Computed values

Q: What does GGA-PBEsol give for Mo4Cr3WMn4In4 (P-43m)?
A: The magnetic moment per atom is 0.5 μB/atom.

Task: estimate the HSE result for F₃In₂N₃Sc₂ (No. 5).
Answer: calculated minimum direct band gap 3.173 eV and median photon energy of the optical transitions 6.965 eV

Q: What does PET-OMat-S (machine-learned potential) give for Mg₂Se₂Te₅Zn₅ (No. 160)?
A: The cell volume per atom is 29 Å^3/atom.

Q: What does LDA give for PdTe (No. 216)?
A: The calculated band-gap energy is 0.0 eV.
Experiment gives PdTe (NiAs type, P63/mmc) a band gap of 0 eV (a metal, no gap).

Task: estimate the r2SCAN+D3(BJ) result for C18H8N4O2 (C2/m) (at 0.5 GPa).
Answer: hole eff. mass (directional harmonic avg.) 1.853 m_0

Q: What does HISS give for CoNiPdV (No. 47)?
A: The calculated band-gap energy is 0.0 eV.

Task: estimate the GGA-PBEsol result for AgIn₂Ni (No. 11).
Answer: cell volume per atom 18 Å^3/atom

Task: estimate the r²SCAN result for PtSbZr (No. 62) (remark: doubtful: it relaxed to a cell whose proportions differ from the given one's by over 8%).
Answer: θD from elastic constants 203.6 K